Computed values

At the r²SCAN+rVV10//rev-vdW-DF2 level, the reaction H2* + O* → OH* + H* on Ru(10-15) precovered with 8.9 O per nm² (periodic surface cell of 1.35 square nanometres) (remark: not checked against measurements; the layer rearranges into a higher form than its reference, and a lower one may exist; the search may have missed a lower arrangement of the layer) shows a ΔE_rxn (species adsorbed separately) of -0.86 eV.